Q: What does r²SCAN give for a vacancy of Ga next to interstitial H in InGaZnO4 (P2/m) (Ga and Zn ordered in rows, charge -2, Cs symmetry, local vibrational mode: the highest of 3, mainly a stretch of O-H)?
A: The fraction of the mode's kinetic energy localized on the defect's H atom is 0.94 and the fraction of the mode's kinetic energy on one O atom 0.98 Å from the defect H atom is 0.06.